Computed values

r²SCAN+rVV10 gives Hf0.5Zr0.5O2 (polar orthorhombic, No. 29) doped with Ga and P on 3.12% and 3.12% of the cation sites respectively (fully relaxed, single Hf15Zr15GaPO64 SQS) a Z*(Ga), mean of 3.55 e, a Z*(Hf), mean of 5.23 e, a Z*(Zr), mean of 5.31 e, a Z*(P), mean of 4.14 e and a Z*(O), mean of -2.59 e.